- the gas-phase ion-pair formation e⁻ + TaI5 → TaI4⁺ + I⁻ + e⁻: PBE0-D3(BJ)//ωB97X-D3(BJ) (remark: not checked against measurements) 0 K thermochemical threshold energy 5.69 eV